Calculated properties

Within HSE06 on r2SCAN geometries, an O atom (bonded to 1 In, 1 Ga and 1 Zn; 2.87 Å from the defect) at an O vacancy holding one H (charge +1; as H on metal; the missing O was bonded to 1 In, 1 Ga and 2 Zn; nearest metals Zn at 1.8 Å, In at 2.2 Å, Zn at 2.3 Å, Zn at 3.0 Å and Ga at 3.1 Å) in a-InGaZnO4 obtained at a quenching rate of 3 K ps⁻¹ (remark: such values missed their lab check; a learned potential made the glass) is found to have a C_Q(¹⁷O) of 5.13 MHz.
Within LAK on r2SCAN geometries, an O atom (bonded to 3 Ga; 3.43 Å from the defect) at an O vacancy (charge +2; the missing O was bonded to 3 Ga; nearest metals Ga at 2.1 Å, Ga at 2.6 Å, Ga at 2.7 Å, Ga at 3.1 Å and Ga at 3.4 Å) in indium gallium oxide (amorphous, 1 In per 5 Ga) (remark: such values missed their lab check; a learned potential made the glass; includes a lasting rearrangement of the glass; the sign means little, as η is near 1) is found to have a C_Q(¹⁷O) of -3.57 MHz.
Within LAK on r2SCAN geometries, an O atom (bonded to 4 Zn; 2.98 Å from the defect) at an O vacancy holding two H (charge +2; as one H on metal and a hydroxyl; the missing O was bonded to 2 In and 2 Zn; nearest metals Zn at 1.8 Å, Zn at 2.3 Å, In at 2.5 Å, In at 2.6 Å and Zn at 2.8 Å) in amorphous In-Zn oxide (In:Zn = 1:3) (remark: such values missed their lab check; a learned potential made the glass) is found to have a C_Q(¹⁷O) of 2.22 MHz.
Within LAK on r2SCAN geometries, an O atom (bonded to 2 In and 2 Zn; 3.33 Å from the defect) at interstitial H (charge -1; as a hydroxyl; nearest metals Zn at 2.0 Å, In at 2.4 Å, In at 2.7 Å, In at 2.7 Å and In at 3.0 Å) in amorphous In-Zn oxide (In:Zn = 1:1) (remark: such values missed their lab check; a learned potential made the glass; metals trap two of the electrons, and in HSE06 such forms are almost never as stable as charge +1) is found to have a C_Q(¹⁷O) of -1.48 MHz.
An O atom (bonded to 3 Ga; 3.35 Å from the defect) at interstitial H (charge -1; as a hydroxyl; nearest metals Ga at 2.2 Å, Ga at 2.7 Å, Ga at 3.0 Å, Ga at 3.2 Å and Ga at 3.3 Å) in non-crystalline Ga2O3 was studied in HSE06 on r2SCAN geometries (remark: such values missed their lab check; a learned potential made the glass; metals trap two of the electrons, and in HSE06 such forms are almost never as stable as charge +1; includes a lasting rearrangement of the glass), where its C_Q(¹⁷O) equals 4.94 MHz.